Computed values

K2AgU3Se8 [Cm] / r²SCAN+rVV10 / d_NN(Ag–Se) 2.66 Å / d_NN(U–Se) 2.77 Å / d_NN(K–Se) 3.24 Å
Ta2ReSeS5 [Cm] / r²SCAN+rVV10 / d_NN(Re–S) 2.39 Å / d_NN(Ta–S) 2.45 Å / d_NN(Re–Se) 2.53 Å
BaTeO3 [P21/c] / r²SCAN+rVV10 / d_NN(Te–O) 1.88 Å / d_NN(Ba–O) 2.65 Å
SrTiNi2 [P4/mmm] / r²SCAN / minimum Ni–Ni interatomic distance 2.48 Å / d_NN(Ti–Ni) 2.55 Å / minimum Sr–Sr interatomic distance 3.15 Å
NaLu(SO4)2 [P21/m] / r²SCAN / d_NN(S–O) 1.45 Å / d_NN(Lu–O) 2.22 Å / d_NN(Na–O) 2.26 Å
WNi12Al3 [P4/mmm] / r²SCAN / d_NN(Ni–Al) 2.46 Å / minimum Ni–Ni interatomic distance 2.48 Å / d_NN(W–Ni) 2.51 Å
HfZr2Ni3PdAs4 [Pm] / r²SCAN / d_NN(Ni–As) 2.32 Å / d_NN(Pd–As) 2.55 Å / d_NN(Zr–As) 2.66 Å / d_NN(Hf–As) 2.73 Å
La2FePdSi4 [Amm2] / r²SCAN / d_NN(Fe–Si) 2.40 Å / d_NN(Pd–Si) 2.41 Å / minimum Si–Si interatomic distance 2.42 Å / d_NN(La–Si) 3.19 Å
Rb2CeAg2S4 [C2/m] / r²SCAN+rVV10 / d_NN(Ag–S) 2.51 Å / d_NN(Ce–S) 2.75 Å / d_NN(Rb–S) 3.35 Å
Tl2(PF6)Cl [R-3m] / r²SCAN / d_NN(P–F) 1.62 Å / d_NN(Tl–F) 3.02 Å / d_NN(Tl–Cl) 3.34 Å
Ti5Mo [P-1] / r²SCAN / d_NN(Ti–Mo) 2.60 Å
CaHf2TeO8 [Cmmm] / r²SCAN / d_NN(Te–O) 1.91 Å / d_NN(Hf–O) 2.02 Å / d_NN(Ca–O) 2.20 Å
Au3O2(CO3)2 [P21/c] / r²SCAN / d_NN(C–O) 1.27 Å / d_NN(Au–O) 2.01 Å
HoIBr2 [C2/m] / r²SCAN+rVV10 / d_NN(Ho–Br) 2.77 Å / d_NN(Ho–I) 3.00 Å
IrAsSe [Pca21] / r²SCAN / d_NN(As–Se) 2.45 Å / d_NN(Ir–As) 2.45 Å
Sm5Ga3 [P4/ncc] / r²SCAN / minimum Ga–Ga interatomic distance 2.63 Å / d_NN(Sm–Ga) 3.06 Å